Computed values

1. Ag [Fm-3m]: PET-OMat-S (machine-learned potential) shear modulus (Hill average) 21.85 GPa, Young's modulus (Hill average) 60.52 GPa, elastic constant C11 102.4 GPa, elastic constant C12 79.88 GPa, elastic constant C44 33.95 GPa [lab value: shear modulus = 28 GPa (approximate), Young's modulus = 82.7 GPa (293 K, isotropic aggregate), C11 = 122 GPa (cubic, single crystal, 298 K, adiabatic), C12 = 90 GPa (fcc, single crystal), C44 = 46.12 GPa (single crystal, 293 K, adiabatic)]
2. Ti2PBr [P-6m2]: SevenNet-l3i5 (machine-learned potential) (remark: doubtful: it relaxed to a cell whose proportions differ from the given one's by over 8%) shear modulus (Hill average) 77.63 GPa, Young's modulus (Hill average) 188.1 GPa, elastic constant C11 185.2 GPa, elastic constant C12 55.89 GPa, elastic constant C13 77.63 GPa, elastic constant C33 186.3 GPa
3. TiSiN2O [Cc]: MACE-MPA-0 (machine-learned potential) shear modulus (Hill average) 32.39 GPa, Young's modulus (Hill average) 85.30 GPa, Poisson's ratio (Hill average) 0.317, longitudinal speed of sound in a polycrystal 6.601 km/s, transverse speed of sound in a polycrystal 3.418 km/s, elastic Debye temperature 468.5 K
4. Ba4Hf2ZrPbO12 [I4/mmm]: SevenNet-l3i5+D3(BJ) (machine-learned potential) shear modulus (Hill average) 86.93 GPa, Young's modulus (Hill average) 218.7 GPa, highest zone-centre vibration of the computed cell 774.0 cm⁻¹
5. InAlO3 [Cc]: SevenNet-0 (machine-learned potential) shear modulus (Hill average) 37.65 GPa, Young's modulus (Hill average) 98.39 GPa, Poisson's ratio (Hill average) 0.307, longitudinal speed of sound in a polycrystal 5.763 km/s, transverse speed of sound in a polycrystal 3.043 km/s, elastic Debye temperature 406.2 K
6. Sn3SiGe8 [P31m]: GFN1-xTB (tight binding) shear modulus (Hill average) 25.75 GPa, Young's modulus (Hill average) 68.34 GPa, highest zone-centre vibration of the computed cell 288.7 cm⁻¹, energy of mixing from SnGe3 and SnSi3 in the P3m1 structure -24.43 meV/atom, Poisson's ratio (Hill average) 0.327, Vickers hardness (empirical estimate) 3.889 GPa
7. SnSi2Ge3C6 [Cm]: PET-OMAD-S (machine-learned potential) shear modulus (Hill average) 131.6 GPa, Young's modulus (Hill average) 316.8 GPa, highest zone-centre vibration of the computed cell 813.5 cm⁻¹, energy of mixing from SnSi5C6 and SnGe5C6 in the Cm structure 11.66 meV/atom, Poisson's ratio (Hill average) 0.203, Vickers hardness (empirical estimate) 19.88 GPa
8. ordered Al0.25In0.25Ga0.5Sb [P-42m]: DFT (PBEsol) shear modulus (Hill average) 25.82 GPa, Young's modulus (Hill average) 65.82 GPa, highest zone-centre vibration of the computed cell 307.7 cm⁻¹, energy of mixing from Al3InSb4 and InGa3Sb4 in the P-43m structure 2.615 meV/atom, Poisson's ratio (Hill average) 0.275, Vickers hardness (empirical estimate) 3.898 GPa
9. ordered LiBr0.5Cl0.5 [P4/mmm]: DFT (r2SCAN) shear modulus (Hill average) 21.27 GPa, Young's modulus (Hill average) 52.10 GPa, energy of mixing from LiCl and LiBr in the Fm-3m structure 15.45 meV/atom, Poisson's ratio (Hill average) 0.225, longitudinal speed of sound in a polycrystal 4.583 km/s, transverse speed of sound in a polycrystal 2.731 km/s
10. GaAl4P4As [R3m]: PET-MAD-S 1.6+D3(BJ) (machine-learned potential) shear modulus (Hill average) 46.76 GPa, Young's modulus (Hill average) 117.3 GPa, elastic constant C11 150.7 GPa, elastic constant C12 48.47 GPa, elastic constant C13 38.51 GPa, elastic constant C33 162.4 GPa
11. ordered Si0.25Ge0.75 [P-4m2]: GFN1-xTB (tight binding) shear modulus (Hill average) 36.82 GPa, Young's modulus (Hill average) 94.54 GPa, energy of mixing from Ge and Si in the Fd-3m structure -35.36 meV/atom, Poisson's ratio (Hill average) 0.284, longitudinal speed of sound in a polycrystal 5.323 km/s, transverse speed of sound in a polycrystal 2.924 km/s
12. Nb2MoCo9 [R3m]: SevenNet-l3i5 (machine-learned potential) shear modulus (Hill average) 60.74 GPa, Young's modulus (Hill average) 166.9 GPa, elastic constant C11 308.5 GPa, elastic constant C12 194.5 GPa, elastic constant C13 160.5 GPa, elastic constant C33 345.2 GPa
13. FeAl2B6 [R-3m]: SevenNet-0 (machine-learned potential) shear modulus (Hill average) 63.52 GPa, Young's modulus (Hill average) 173.9 GPa, elastic constant C11 476.5 GPa, elastic constant C12 258.4 GPa, elastic constant C13 80.80 GPa, elastic constant C33 312.3 GPa
14. Ni2Cu2Al3 [C2/m]: EAM (force field) shear modulus (Hill average) 24.89 GPa, Young's modulus (Hill average) 67.83 GPa
15. CoNiB [Ima2]: PET-OMat-S (machine-learned potential) shear modulus (Hill average) 104.7 GPa, Young's modulus (Hill average) 276.5 GPa, Poisson's ratio (Hill average) 0.320, longitudinal speed of sound in a polycrystal 6.956 km/s, transverse speed of sound in a polycrystal 3.576 km/s, elastic Debye temperature 580.1 K
16. zinc-blende AgI: DFT (PBEsol) shear modulus (Hill average) 6.43 GPa, Young's modulus (Hill average) 18.16 GPa, elastic constant C11 39.03 GPa, elastic constant C12 32.13 GPa, elastic constant C44 9.74 GPa, highest zone-centre vibration of the computed cell 122.2 cm⁻¹ [lab value: AgI (wurtzite, P63mc): shear modulus = 4.39 GPa (298 K, Hill average of measured single-crystal constants, ultrasonic pulse); AgI (β, P63mc): Young's modulus = 12 GPa]
17. Hf6Al2CN [C2/m]: PET-MAD-S 1.6 (machine-learned potential) shear modulus (Hill average) 91.16 GPa, Young's modulus (Hill average) 221.7 GPa, highest zone-centre vibration of the computed cell 566.5 cm⁻¹, energy of mixing from Hf3AlN and Hf3AlC in the Cmcm structure -0.221 meV/atom, Poisson's ratio (Hill average) 0.216, longitudinal speed of sound in a polycrystal 4.719 km/s
18. LaSnPb2 [P4/mmm]: rev-vdW-DF2 shear modulus (Hill average) 19.63 GPa, Young's modulus (Hill average) 51.88 GPa, highest zone-centre vibration of the computed cell 118.5 cm⁻¹, energy of mixing from LaPb3 and LaSn3 in the Pm-3m structure 2.222 meV/atom, Poisson's ratio (Hill average) 0.321, longitudinal speed of sound in a polycrystal 2.859 km/s
19. Rb2KTaO8 [I-42m]: DFT (PBEsol) shear modulus (Hill average) 13.48 GPa, Young's modulus (Hill average) 35.52 GPa, elastic constant C11 78.36 GPa, elastic constant C12 20.18 GPa, elastic constant C13 17.00 GPa, elastic constant C33 41.05 GPa
20. CoNi4Al5 [P4/m]: EAM (force field) shear modulus (Hill average) 78.73 GPa, Young's modulus (Hill average) 203.9 GPa, elastic constant C11 279.0 GPa, elastic constant C12 89.94 GPa, elastic constant C13 137.8 GPa, elastic constant C33 207.6 GPa
21. W14TaMo [I-42m]: PET-OMAD-S (machine-learned potential) shear modulus (Hill average) 125.4 GPa, Young's modulus (Hill average) 329.4 GPa, highest zone-centre vibration of the computed cell 271.9 cm⁻¹, energy of mixing from W7Mo and W7Ta in the P-4m2 structure 0.280 meV/atom
22. cubic perovskite PbSnO3: DFT (PBEsol) shear modulus (Hill average) 86.67 GPa, Young's modulus (Hill average) 220.8 GPa, elastic constant C11 293.6 GPa, elastic constant C12 97.17 GPa, elastic constant C44 79.72 GPa
23. Ta3NbC4 [P4/mmm]: PET-MAD-S 1.6 (machine-learned potential) shear modulus (Hill average) 135.3 GPa, Young's modulus (Hill average) 343.1 GPa, elastic constant C11 417.0 GPa, elastic constant C12 246.9 GPa, elastic constant C13 73.30 GPa, elastic constant C33 593.5 GPa
24. ordered Cd0.5Hg0.5Te [P-4m2]: PET-MAD-S 1.6 (machine-learned potential) shear modulus (Hill average) 9.09 GPa, Young's modulus (Hill average) 25.27 GPa, energy of mixing from CdTe and HgTe in the F-43m structure 0.851 meV/atom, Poisson's ratio (Hill average) 0.389, longitudinal speed of sound in a polycrystal 2.744 km/s, transverse speed of sound in a polycrystal 1.168 km/s